DFT results

Compound & Space group & Case & Theory & Remark & Result \\
\hline
the gas-phase dissociation Fe(OAc)3 → Fe(OAc)2 + OAc & - & - & PBE0-D3(BJ)//ωB97X-D3(BJ) & not checked against measurements & BDE at 0 K 2.76 eV \\
amorphous In-Zn oxide (In:Zn = 2:1) & - & O atom (bonded to 3 In and 1 Zn; 3.91 Å from the defect) at an O vacancy (charge 0; the missing O was bonded to 4 In; nearest metals In at 1.4 Å, In at 2.0 Å, In at 2.4 Å, In at 2.8 Å and Zn at 3.7 Å) & r²SCAN & not checked against measurements; a learned potential made the glass; with the core hole its sign may differ & initial-state O 1s core-level binding energy shift relative to the O average in the defect-free film -0.39 eV; initial-state chemical shift of the O 1s XPS binding energy from the same atom's defect-free value 0.11 eV \\
non-crystalline In–Ga–Zn oxide with [In]:[Ga]:[Zn] = 2:1:2 & - & Zn atom (bonded to 4 O; 3.75 Å from the defect) at an O vacancy holding one H (charge -1; as H on metal; the missing O was bonded to 3 In and 1 Zn; nearest metals In at 1.8 Å, In at 2.2 Å, Zn at 2.2 Å, In at 2.3 Å and Zn at 3.7 Å) & r²SCAN & not checked against measurements; a learned potential made the glass; it may ionize in a larger cell; metals trap two of the electrons, and in HSE06 such forms are almost never as stable as charge +1; without the cell's charged background, about 0.2 eV higher per unit of positive charge; with the core hole its sign may differ & initial-state Zn 1s core-level binding energy shift relative to the Zn average in the defect-free film -0.01 eV; initial-state chemical shift of the Zn 1s XPS binding energy from the same atom's defect-free value -0.05 eV \\
monoclinic hafnium oxide & - & defect pair of a W atom occupying a Hf lattice site and an Y atom occupying a Hf lattice site, charge 0, spin 1/2, about C1 symmetry, nucleus: Hf with 7 O at 2.04 to 2.23 Å, 3.4 Å from the atom with the most spin & HSE06 & - & Voronoi spin population of the atom 0.006 electrons; atomic s spin population ρs (PAW sphere) 0.001 electrons; p-orbital spin population in the atom's PAW sphere 0.001 electrons; atomic d spin population ρd (PAW sphere) 0.004 electrons \\
ZrSi2 (zirconium disilicide) & Cmcm & freestanding [001]-oriented nanowire, 0.84 nm in diameter,, 12 atoms per unit cell, composition Zr4Si8, T = 300 K, transport along the wire axis & RPBE on rescaled r2SCAN geometries & not checked against measurements & ballistic electrical conductance for a chemical potential shift of -0.2 eV 2.53 G₀; ballistic electrical conductance for a chemical potential shift of -0.1 eV 2.49 G₀; ballistic electrical conductance for a chemical potential shift of +0.1 eV 3.21 G₀; ballistic electrical conductance for a chemical potential shift of +0.2 eV 2.71 G₀ \\
bare NiAl(110) & - & ordered monolayer of the thiol C11H24OS (R-SH → RS* + ½ H2, R = 11-hydroxyundecyl), 3.46 molecules per nm², 2 per cell & BEEF-vdW on rev-vdW-DF2 geometries & this kind of calculation missed its lab check; such changes were mostly too negative & coating-induced work function change -1.39 eV \\
clean InAs(111)B-(2×2) surface & - & reaction Sb(CH3)3(g) → Sb(CH3)2* + CH3* (dissociative adsorption) at two atoms of one trimer (bare As and bare As), 1.92 nm² supercell & rev-vdW-DF2//r2SCAN+rVV10 & r2SCAN+rVV10 missed its lab check on barriers & forward reaction barrier from the adsorbed state 2.51 eV; ETS − E(separated reactants) 2.00 eV; ΔE‡_overall, largest rise from any state to a subsequent one 2.51 eV \\
clean Ru(0001) & - & band of the antisymmetric Ru-C stretch of CH bonded to two C and Ru (mixed with the skeletal bend at CH bonded to two C and Ru; 2 modes per cell) at the reacting site after the step RuCp2 → C10H9Ru* + H* (RuCp2 dissociates at a C-H bond of a ring), 1.0 nm² surface cell & PBEsol & not checked against measurements; the product may have lower forms & integrated IR absorption intensity per cell, polarised along the surface normal 9.3 km/mol \\
SiO2(101) (α-cristobalite, 4.9 single silanols/nm²) & - & band of the Hf-Cl stretch of Cl bonded to Hf (mixed with the torsion of OH bonded to Si; one mode per cell) at the reacting site after the step O-HfCl3* + O → O-HfOCl2* + Cl (earlier: HfCl4 binds at O-H and loses Cl as HCl), 1.6 nm² surface cell & r2SCAN+rVV10 & such values missed their lab check in r2SCAN+rVV10; the product may have lower forms; less sure, as it couples to atoms that were held & harmonic vibrational frequency 364 1/cm; harmonic band position after H → D exchange 366 1/cm \\
transition state of the gas-phase ligand exchange Cu(iPr-amd) + SiCl4 → CuCl + SiCl3N(C(CH3)(NCH(CH3)2))(CH(CH3)2) & - & singlet path; iPr-amd: N,N'-diisopropylacetamidinate & ωB97X-D3(BJ) & - & imaginary frequency ν‡ (absolute value) 132 1/cm; Σq_Hirshfeld (atoms of reactant 1) -0.03 e \\
gaseous Cr(C9H10O)(CO)3 (C9H10O has SMILES CC1COc2ccccc21) & - & from the crystal with space group C2/c, 8 formula units per primitive cell & rev-vdW-DF2 & - & total dipole moment μ_tot 6.37 D; mean r(Cr–C) 2.091 Å \\
the reaction cyclo[C(CH3)(SiI3)CHCHCHCH]* → cyclo[C(CH3)(SiI2)CHCHCHCH]* + I* on Si-terminated HfSi(210) (axes b < c < a) & - & - & r2SCAN+rVV10//rev-vdW-DF2 & the same calculation in rev-vdW-DF2 missed its lab check; an adsorbate has partly split; the barrier may be too low, as DFT didn't follow the whole path; it probably has a faster way to split & activation energy (Ea) relative to the adsorbed reactant state 0.00 eV \\
N replacing O, plus added H, near the interface of an amorphous SiO2 layer on amorphous InGaZnO4 & - & 3.0 Å into the a-InGaZnO4 from interface 1 & HISS & one site in one model; includes a wider rearrangement of the stack; an unsure charge correction; the passivant doesn't stay bonded at the defect; not checked against measurements & binding energy with respect to atomic H (positive = exothermic binding), q = +5 → +5 3.08 eV; binding energy of H relative to a free H atom (positive if bound), Fermi level at the VBM of amorphous InGaZnO4 6.18 eV; E_bind of H (isolated-atom reference, positive = stable against loss of the atom), EF at mid-gap of amorphous InGaZnO4 4.40 eV \\
amorphous oxide of In and Zn in the atomic ratio 5:1 & - & O atom (bonded to 2 In and 1 Zn; 3.00 Å from the defect) at interstitial H (charge -1; as H on metal; nearest metals In at 1.8 Å, In at 1.9 Å, Zn at 2.2 Å, Zn at 3.5 Å and In at 3.5 Å) & HSE06 on r2SCAN geometries & such values missed their lab check; a learned potential made the glass; usually not the lowest form at this charge & ¹⁷O NMR quadrupolar coupling parameter C_Q 4.15 MHz \\
RuO4 on unpassivated GaN(10-10) & - & intact molecule, surface coverage 1.01 nm^-2 & HSE06-D3//r2SCAN+rVV10 & not checked against measurements; the gap nearly closes, so it's sensitive to the cell and method; at best metastable, as a reacted form is lower in r2SCAN+rVV10 & E_ads (negative for stable adsorption) -2.13 eV \\
bare W(110) & - & C atom (bonded to N and 2 C, and to W of the surface; C-N 1.41 Å, C-C 1.42 to 1.45 Å, C-surface W 2.20 Å) of intact adsorbed benzotriazole, coverage 0.88 per nm² & RPBE ΔSCF on r2SCAN+rVV10 geometries & not checked against measurements & core-level C 1s binding-energy shift (relative to C bonded to N and 2 C in gaseous benzotriazole, 1.38, 1.40 and 1.41 Å from its heavy neighbours, after adding the adsorbate-free surface's work function) -0.95 eV \\
Si–H cleavage reaction of SiH2(OH)-H with HF2⁻ in water & - & associative pathway, 3 additional explicit waters, etchant concentration 1 mol/L & LC-ωPBE-D3(BJ)/SMD//B3LYP-D4 & this method missed its lab check & Gibbs energy change ΔG for forming the prereaction complex from the separated reactants at 25 °C 21.2 kJ mol⁻¹; G(TS1) − G(separated reactants) for Si–F formation at 25 °C 44.3 kJ mol⁻¹; free energy ΔG of the reaction intermediate referenced to infinitely separated reactants (adduct, 25 °C) 31.1 kJ mol⁻¹; Gibbs free energy of TS2 (Si–H bond cleavage with H transfer) relative to the separated reactants at 25 °C 61.4 kJ mol⁻¹; relative free energy of the product complex (PC) at 25 °C, with the sum of the isolated reactants set to zero -81.7 kJ mol⁻¹ \\
clean (11-20) face of InN & - & reaction Ga(CH3)3(g) → Ga(CH3)2* + CH3* (dissociative adsorption; Ga(CH3)2 goes to the N atom and CH3 to the In atom) at two bonded surface atoms (bare In and bare N), 1.40 nm² supercell & r2SCAN+rVV10 & this method missed its lab check on barriers; a barrierless path may exist & forward reaction barrier from the adsorbed state 0.17 eV; ETS − E(separated reactants) -1.82 eV; energy barrier of the reverse step 0.37 eV \\
bare (001) surface of monoclinic WO3 & - & etch step Cl2(g) → Cl (on 1 O) + Cl (on 1 W) (Cl2 breaking its Cl-Cl bond), 1.08 nm² supercell & transition-state theory on rev-vdW-DF2//r2SCAN+rVV10 & not checked against measurements & log10(rate/s⁻¹) per free site, from the gas at 1 Torr and 25 °C -14.0; log10(rate/s⁻¹) per free site, from the gas at 1 Torr and 250 °C -7.3; log10(rate/s⁻¹) per free site, from the gas at 1 Torr and 600 °C -3.7; log10 k (k in s⁻¹) at 25 °C, starting from the adsorbed state -10.1; log10 k (k in s⁻¹) at 250 °C, starting from the adsorbed state -0.8; log10 k (k in s⁻¹) at 600 °C, starting from the adsorbed state 4.1 \\
cubic diamond (carbon) & - & substitutional Ti atom, charge +1, spin 1/2, about C1 symmetry, nucleus: Ti with 12 C at 1.81 to 2.61 Å, part of the defect and with the most spin & DD-PBE0 on HSE06 geometries & not checked against measurements & nuclear quadrupole coupling constant CQ of ⁴⁷Ti 21.9 MHz \\
RuCp2 adsorbed on bare C54-TiSi2(001) & - & intact molecule, surface coverage 0.64 nm^-2 & r2SCAN+rVV10 & partly dissociated, with a bond stretched by over 18%; the thin slab distorts; the surface is metastable, as it has a lower form; a bond of the surface opens & largest Δr(C–H) upon adsorption 0.026 Å \\
N dangling bond (backed by two Si) near the interface of Si3N4 on the polar faces of Al0.25Ga0.75N & - & 2.4 Å into the amorphous Si3N4 from interface 2, the N face, (000-1), of Al0.25Ga0.75N against Si3N4, total charge 0, reaction: N-H + H′2 → N-H′ + HH′ & r²SCAN & one path at one site in one model; an end point may not be fully relaxed; more than one step, with one saddle converged; not checked against measurements & forward reaction barrier 1.16 eV \\
a shorted capacitor of tetragonal (P4mm) PbTiO3 (001) between RuO2-ended SrRuO3(001) electrodes & - & 17 cation planes thick, ending in PbO, cubic perovskite SrRuO3 strained to fit the film, abrupt single-domain model, with Ca in place of all the outermost cations at its top interface, polarized toward the top interface, planes counted from the interface that the polarization points away from & r2SCAN+rVV10 & not checked against measurements & avg. cation Bader charge, cation plane no. 1 1.46 e; avg. cation Bader charge, cation plane no. 2 2.31 e; avg. cation Bader charge, cation plane no. 3 1.44 e; avg. cation Bader charge, cation plane no. 4 2.31 e; avg. cation Bader charge, cation plane no. 5 1.44 e; avg. cation Bader charge, cation plane no. 6 2.31 e \\
added iridium atom in borosilicate glass with B:Si = 4:15 & - & Fermi level in the centre of the gap & r²SCAN & not checked against measurements; the glass is a bond-switching model & most stable charge state 0.00 e \\